Calculated properties

ScRhIrZn (Pmmm), 193Ir Mössbauer spectrum by r2SCAN => Ir Mössbauer ΔE_Q -2.31 mm/s, electric field gradient V_zz at Ir -14.9 ×10²¹ V/m², EFG asymmetry parameter η at the Ir site 0.22
IrBi7Br12 (R-3m), recoil-free γ-ray resonance absorption by iridium-193 by r2SCAN+rVV10 => Ir Mössbauer ΔE_Q -0.11 mm/s, electric field gradient V_zz at Ir -0.70 ×10²¹ V/m², EFG asymmetry parameter η at the Ir site 0.00
Au2K6I3Cl (C2/m), recoil-free γ-ray resonance absorption by gold-197 by r2SCAN+rVV10 => Au Mössbauer ΔE_Q -0.32 mm/s, electric field gradient V_zz at Au -3.06 ×10²¹ V/m², EFG asymmetry parameter η at the Au site 0.06
AuPd2IrBa6 (R3), recoil-free γ-ray resonance absorption by gold-197 by r2SCAN => Au Mössbauer ΔE_Q -0.85 mm/s, electric field gradient V_zz at Au -8.03 ×10²¹ V/m², EFG asymmetry parameter η at the Au site 0.00
CuIr2Ca2 (Immm), recoil-free γ-ray resonance absorption by iridium-193 by r2SCAN => Ir Mössbauer ΔE_Q 1.66 mm/s, electric field gradient V_zz at Ir 10.6 ×10²¹ V/m², EFG asymmetry parameter η at the Ir site 0.26
Pd2Ir2La3Si4 (Immm), recoil-free γ-ray resonance absorption by iridium-193 by r2SCAN => Ir Mössbauer ΔE_Q -0.09 mm/s, electric field gradient V_zz at Ir -0.57 ×10²¹ V/m², EFG asymmetry parameter η at the Ir site 0.19
AuCuBaP (P4/nmm), recoil-free γ-ray resonance absorption by gold-197 by r2SCAN => Au Mössbauer ΔE_Q 4.49 mm/s, electric field gradient V_zz at Au 42.3 ×10²¹ V/m², EFG asymmetry parameter η at the Au site 0.00
Ta2NbIr (Ama2), 193Ir Mössbauer spectrum by r2SCAN => Ir Mössbauer ΔE_Q -0.33 mm/s, electric field gradient V_zz at Ir -2.02 ×10²¹ V/m², EFG asymmetry parameter η at the Ir site 0.63